Calculated properties

- Ba₃La₄O₉ (R32, no. 155): PBEsol elastic constant C13 60.62 GPa, elastic constant C33 154.0 GPa, elastic constant C44 24.33 GPa, Poisson's ratio (Hill average) 0.353, longitudinal speed of sound in a polycrystal 4.805 km/s, transverse speed of sound in a polycrystal 2.293 km/s